DFT results

Calculations on Ni in an interstitial position (Ni_i) in cubic aluminium phosphide with r2SCAN with HSE06 band edges (remark: a lower state may be missing; such peaks were too low in GaN) yield a luminescence band maximum for radiative capture of an electron by the defect with charge +1 of 1.32 eV.